Calculated properties

Calculations on Li2NpS6Y2 (No. 12) with DFT-r2SCAN yield an effective hole mass parallel to a of 7.5 m_0, a b-axis hole effective mass of 17 m_0 and a mh* (⊥ ab plane) of 27 m_0.
Calculations on C4H2N2O4 (No. 19) with r2SCAN+rVV10 shifted to the HSE06 gap yield a direct absorption onset at α = 1 μm⁻¹ of 3.34 eV, a calculated E_onset − Eg of 0.15 eV, a direct absorption onset at α = 10 μm⁻¹ of 4.39 eV, a coefficient of direct absorption for 589 nm light of 0.00 per μm and an ideal solar cell efficiency for a 0.5 μm thick absorber with direct absorption only of 1.9 %.